Simulation summary

WMo3Se2S6 (space group P-6m2); r2SCAN+rVV10 and r2SCAN (remark: signs depend on the cell's orientation); d22 coefficient 0.2 pC/N
GaTaO4 (gallium tantalum oxide) (space group Pnc2); r2SCAN (remark: signs depend on the cell's orientation); d15 coefficient -16.9 pC/N; d24 coefficient 19.8 pC/N; d31 coefficient -1.5 pC/N; d32 coefficient 1.9 pC/N; d33 coefficient -1.4 pC/N
Ca3Ti2O7 (space group Imm2); r2SCAN (remark: signs depend on the cell's orientation); d15 coefficient -61.6 pC/N; d24 coefficient -7.3 pC/N; d31 coefficient 4.6 pC/N; d32 coefficient 18.6 pC/N; d33 coefficient -63.7 pC/N
AsSe2 (space group C2); r2SCAN+rVV10 and r2SCAN (remark: signs depend on the cell's orientation); d34 coefficient -16.5 pC/N; d36 coefficient -1.4 pC/N
Ba2Ge5Si3O18 (space group P-6); r2SCAN (remark: signs depend on the cell's orientation); d11 coefficient 0.5 pC/N; d22 coefficient 0.0 pC/N
Sr4OCl6 (space group P6_3mc); r2SCAN+rVV10 and r2SCAN (remark: signs depend on the cell's orientation); d15 coefficient 5.0 pC/N; d31 coefficient 2.1 pC/N; d33 coefficient -5.3 pC/N
okayamalite (Ca2SiB2O7); r2SCAN (remark: signs depend on the cell's orientation); d14 coefficient 2.0 pC/N; d36 coefficient 1.4 pC/N
In7AlAs8 (indium aluminum arsenide) (space group F-43m); r2SCAN+rVV10 and r2SCAN (remark: signs depend on the cell's orientation); d14 coefficient 1.6 pC/N
zinc blende CdSe (space group F-43m); r2SCAN+rVV10 and r2SCAN (remark: signs depend on the cell's orientation); d14 coefficient 9.9 pC/N
Y2Ag2Se3S (space group Cm); r2SCAN (remark: signs depend on the cell's orientation); d11 coefficient 1.5 pC/N; d12 coefficient -0.4 pC/N; d13 coefficient -0.8 pC/N; d15 coefficient -3.4 pC/N; d24 coefficient 0.1 pC/N; d26 coefficient -2.6 pC/N
Zn3BeTe4 (zinc beryllium telluride) (space group P-43m); r2SCAN+rVV10 and r2SCAN (remark: signs depend on the cell's orientation); d14 coefficient -2.1 pC/N
Ga3O3(AsO4) (space group R3m); r2SCAN (remark: signs depend on the cell's orientation); d15 coefficient 3.4 pC/N; d22 coefficient 3.3 pC/N; d31 coefficient 0.2 pC/N; d33 coefficient 2.4 pC/N
NH4In(C2O4)2·2H2O (space group P6_222); r2SCAN+rVV10 and r2SCAN (remark: signs depend on the cell's orientation); d14 coefficient 4.2 pC/N
gamma-SeO2 (space group Pmc21); r2SCAN+rVV10 and r2SCAN (remark: signs depend on the cell's orientation); d15 coefficient 68.1 pC/N; d24 coefficient 33.4 pC/N; d31 coefficient 2.9 pC/N; d32 coefficient -11.5 pC/N; d33 coefficient 32.3 pC/N
Be4TeO7 (space group F-43m); r2SCAN (remark: signs depend on the cell's orientation); d14 coefficient 0.0 pC/N
BaCrF5 (barium chromium fluoride) (space group P2_12_12_1); r2SCAN+U and HSE06 (remark: signs depend on the cell's orientation); d14 coefficient 4.0 pC/N; d25 coefficient 0.0 pC/N; d36 coefficient 2.4 pC/N
CaZrSi2O7 (space group C2); r2SCAN (remark: signs depend on the cell's orientation); d34 coefficient -10.7 pC/N; d36 coefficient 3.3 pC/N
Gd11Y5O24 (gadolinium yttrium oxide) (space group C2); r2SCAN and HSE06 (remark: signs depend on the cell's orientation); d34 coefficient 0.1 pC/N; d36 coefficient 0.0 pC/N
SnO (tin oxide) (space group P2_12_12_1); r2SCAN (remark: signs depend on the cell's orientation); d14 coefficient -9.0 pC/N; d25 coefficient -43.6 pC/N; d36 coefficient -4.3 pC/N
MnInTaO6 (space group P42nm); r2SCAN+U and HSE06 (remark: signs depend on the cell's orientation); d15 coefficient -3.4 pC/N; d31 coefficient -0.9 pC/N; d33 coefficient 0.5 pC/N
Cu2ZnSiTe3S (space group Cm); r2SCAN (remark: signs depend on the cell's orientation); d31 coefficient 1.7 pC/N; d32 coefficient -0.8 pC/N; d33 coefficient 0.2 pC/N; d35 coefficient 0.0 pC/N
SrCuCoF6 (strontium copper cobalt fluoride) (space group C2); r2SCAN+U and HSE06 (remark: signs depend on the cell's orientation); d14 coefficient -2.0 pC/N; d16 coefficient -14.3 pC/N; d21 coefficient 1.8 pC/N; d22 coefficient -5.7 pC/N; d23 coefficient 1.7 pC/N; d25 coefficient -3.9 pC/N
Sr3Cr2TiO9 (strontium chromium titanium oxide) (space group C2); r2SCAN+U and PBEsol+U (remark: signs depend on the cell's orientation); d14 coefficient 0.5 pC/N; d16 coefficient 0.4 pC/N; d21 coefficient 0.6 pC/N; d22 coefficient -0.9 pC/N; d23 coefficient 0.6 pC/N; d25 coefficient 2.4 pC/N
Ca2Mn2Si4O11(OH)4·2H2O (space group C2); r2SCAN+U and HSE06 (remark: signs depend on the cell's orientation); d14 coefficient 1.6 pC/N; d16 coefficient 1.2 pC/N; d21 coefficient -0.6 pC/N; d22 coefficient 0.9 pC/N; d23 coefficient 0.4 pC/N; d25 coefficient 2.4 pC/N
V5W3O20 (vanadium tungsten oxide) (space group P1); r2SCAN+U and HSE06 (remark: signs depend on the cell's orientation); d21 coefficient 5.6 pC/N; d22 coefficient -2.8 pC/N; d23 coefficient -4.0 pC/N; d24 coefficient 9.2 pC/N; d25 coefficient 0.3 pC/N; d26 coefficient -3.6 pC/N
AgAlSiSe4 (space group I-4); r2SCAN+rVV10 and r2SCAN (remark: signs depend on the cell's orientation); d14 coefficient 6.3 pC/N; d15 coefficient -2.3 pC/N; d31 coefficient -1.7 pC/N; d36 coefficient 3.4 pC/N
K2Te2 (potassium telluride) (space group P-62m); r2SCAN+rVV10 and r2SCAN (remark: signs depend on the cell's orientation); d11 coefficient -1.4 pC/N
MnV5O12 (manganese vanadium oxide) (space group C2); r2SCAN+U and HSE06 (remark: signs depend on the cell's orientation); d14 coefficient -0.4 pC/N; d16 coefficient -3.9 pC/N; d21 coefficient -0.5 pC/N; d22 coefficient -3.7 pC/N; d23 coefficient 1.2 pC/N; d25 coefficient 1.9 pC/N
FeGa2(PO4)3 (space group C2); r2SCAN+U and HSE06 (remark: signs depend on the cell's orientation); d14 coefficient 1.7 pC/N; d16 coefficient -8.8 pC/N; d21 coefficient -5.0 pC/N; d22 coefficient 5.7 pC/N; d23 coefficient 0.0 pC/N; d25 coefficient 0.1 pC/N
KLaGeS4 (space group P2_1); r2SCAN+rVV10 and r2SCAN (remark: signs depend on the cell's orientation); d34 coefficient -4.9 pC/N; d36 coefficient 3.1 pC/N
Ca4ZnO5 (calcium zinc oxide) (space group I4); r2SCAN (remark: signs depend on the cell's orientation); d14 coefficient 0.6 pC/N; d15 coefficient -1.7 pC/N; d31 coefficient 1.5 pC/N; d33 coefficient -7.7 pC/N
NiTi(PO4)2 (space group R3); r2SCAN+U and HSE06 (remark: signs depend on the cell's orientation); d11 coefficient 0.5 pC/N; d14 coefficient -0.1 pC/N; d15 coefficient -2.0 pC/N; d22 coefficient 0.2 pC/N; d31 coefficient 0.1 pC/N; d33 coefficient -1.0 pC/N